Calculated properties

With DFT-r2SCAN, we obtain for Pt31MoS32 (Imm2) a G of 34 GPa and a tensile modulus of 95 GPa.
Calculations on MgO2V (#141) with r2SCAN+U yield a G of 118 GPa and a tensile modulus of 290 GPa.
With r2SCAN+rVV10, we obtain for Al2GeMgN4 (#121) a G of 109 GPa and a tensile modulus of 274 GPa.
Calculations on In2S3 (#109) with r2SCAN+rVV10 yield a G of 12 GPa and a tensile modulus of 30 GPa.
With r2SCAN+rVV10, we obtain for Al2MgN4Si (#31) a G of 122 GPa and a tensile modulus of 305 GPa.
Calculations on Ag8Hg16In7Se32Zr (#1) with r2SCAN+rVV10 yield a G of 11 GPa and a tensile modulus of 30 GPa.
With DFT-r2SCAN, we obtain for As3Na3Pd (#12) a G of 23 GPa and a tensile modulus of 58 GPa.
With r2SCAN+rVV10, we obtain for La6O2Sn3 (#139) a G of 32 GPa and a tensile modulus of 83 GPa.
Calculations on Ir7Ru3 (#12) with DFT-r2SCAN yield a G of 247 GPa and a tensile modulus of 606 GPa.
Calculations on Al8C5N (#166) with DFT-r2SCAN yield a G of 89 GPa and a tensile modulus of 226 GPa.
Calculations on AuZn4Zr (#119) with DFT-r2SCAN yield a G of 30 GPa and a tensile modulus of 82 GPa.
With DFT-r2SCAN, we obtain for Cu8O40Ti15W (#1) a G of 56 GPa and a tensile modulus of 151 GPa.
With r2SCAN+rVV10, we obtain for Ge2SiSn (#122) a G of 49 GPa and a tensile modulus of 119 GPa.
With DFT-r2SCAN, we obtain for Mn2Nb (#194) a G of 100 GPa and a tensile modulus of 232 GPa.
Calculations on CrFe3O16V4 (#10) with r2SCAN+U yield a G of 58 GPa and a tensile modulus of 147 GPa.
With DFT-r2SCAN, we obtain for InSm5Zn4 (#123) a G of 31 GPa and a tensile modulus of 80 GPa.
Calculations on Pd5Se8 (#2) with DFT-r2SCAN yield a G of 10 GPa and a tensile modulus of 25 GPa.
Calculations on KN2Nb (#61) with DFT-r2SCAN yield a G of 30 GPa and a tensile modulus of 77 GPa.
Calculations on Sc5Sn (#65) with DFT-r2SCAN yield a G of 40 GPa and a tensile modulus of 99 GPa.
With DFT-r2SCAN, we obtain for FeNi6Ti (#123) a G of 104 GPa and a tensile modulus of 268 GPa.
Calculations on In2MoO6 (#150) with r2SCAN+rVV10 yield a G of 60 GPa and a tensile modulus of 161 GPa.
With DFT-r2SCAN, we obtain for LaPtGa2 (Cmcm) a G of 31 GPa and a tensile modulus of 85 GPa.
Calculations on MnPd5S (#123) with r2SCAN+rVV10 yield a G of 53 GPa and a tensile modulus of 145 GPa.
With DFT-r2SCAN, we obtain for TiAuAl (P63/mmc) a G of 63 GPa and a tensile modulus of 164 GPa.
Calculations on S5SbSc7 (#63) with DFT-r2SCAN yield a G of 50 GPa and a tensile modulus of 128 GPa.
With r2SCAN+U, we obtain for CaCu2O4 (#88) a G of 60 GPa and a tensile modulus of 156 GPa.
Calculations on AlHf2N3Sc2 (#194) with DFT-r2SCAN yield a G of 137 GPa and a tensile modulus of 329 GPa.
Calculations on As4GaNa3Sr3 (#186) with r2SCAN+rVV10 yield a G of 24 GPa and a tensile modulus of 60 GPa.
Calculations on F6MgSn (#225) with DFT-r2SCAN yield a G of 41 GPa and a tensile modulus of 105 GPa.
Calculations on CaFeLaO6V (#7) with DFT-r2SCAN yield a G of 80 GPa and a tensile modulus of 209 GPa.
Calculations on AsBi3Te6 (#160) with r2SCAN+D4 yield a G of 18 GPa and a tensile modulus of 44 GPa.
Calculations on Ag2Mg3 (#139) with DFT-r2SCAN yield a G of 31 GPa and a tensile modulus of 79 GPa.